Compound	Space group	System	Functional	Result
Ba2GaPt6Sb	C2/m, no. 12	-	r2SCAN	electric field gradient Vzz at Ba 3.24 ×10²¹ V/m²; EFG asymmetry parameter η at the Ba site 0.40; size of the Ba NMR quadrupolar coupling CQ 18.5 MHz; highest ν_NQR(Ba) 9.48 MHz; electric field gradient Vzz at Ga -10.7 ×10²¹ V/m²; EFG asymmetry parameter η at the Ga site 0.06
Ba4LaPt3O12	C2/m	-	r2SCAN	elastic tensor component C44 28.7 GPa; elastic tensor component C55 42.2 GPa; elastic tensor component C66 31.0 GPa; elastic tensor component C15 16.5 GPa; elastic tensor component C25 -0.9 GPa; elastic tensor component C35 -6.6 GPa
Cu2NiP	R3m, no. 160	-	r2SCAN	modulus of rigidity (G) 41.5 GPa; elastic modulus 114 GPa; Poisson ratio (ν) 0.37; density ρ 7.47 g cm⁻³; inverse volume compressibility 147 GPa; universal anisotropic index 0.85
HfO7RuSr3	I4mm, no. 107	99Ru Mössbauer effect	r2SCAN	ruthenium isomer shift referenced to metallic ruthenium -0.35 mm/s; Ru quadrupole coupling constant -0.63 mm/s; electric field gradient Vzz at Ru -8.08 ×10²¹ V/m²; EFG asymmetry parameter η at the Ru site 0.00
C16H26Cl4N2O8Pt	P-1, no. 2	-	r2SCAN+rVV10	number of 2p electrons per nitrogen atom in filled states 2.9; band center ε_2p − E_VBM of occupied N states -7.68 eV; number of 1s electrons per hydrogen atom in filled states 0.6; band center ε_1s − E_VBM of occupied H states -6.35 eV; number of 5d electrons per platinum atom in filled states 8.6; band center ε_5d − E_VBM of occupied Pt states -1.64 eV
N6SiSr7	Pbcn, no. 60	-	r2SCAN	electron effective mass along [001] 0.35 mₑ; b-axis electron effective mass 0.37 mₑ; me* along a 0.42 mₑ
Cl2Se2Th	C2/m, no. 12	-	r2SCAN+rVV10	band center ε_3p − E_VBM of occupied Cl states -3.69 eV
InIr4La2Sb3	P-4m2, no. 115	-	r2SCAN	reflectance at 450 nm 43 %; reflectance at 550 nm 44 %; reflectance at 633 nm 43 %; reflectance at 650 nm 43 %
germanium monosulfide (GeS)	Imm2, no. 44	-	r2SCAN+rVV10	mdh* 1.4 mₑ; valence-band effective DOS at room temperature 4.3e+19 cm⁻³; energy spacing of the two uppermost valence bands 1.39 eV
In2LaPt2	P21/m, no. 11	-	r2SCAN	density of states at the Fermi level with spin-orbit coupling 0.39 per eV per atom
GaO7SbY2	Imma, no. 74	-	r2SCAN + SOC	bandgap (r2SCAN, SOC included) 3.39 eV
Mo5Si2V	P-4m2, no. 115	-	r2SCAN	worst-axis ρ0λ 11.2 ×10⁻¹⁶ Ω m²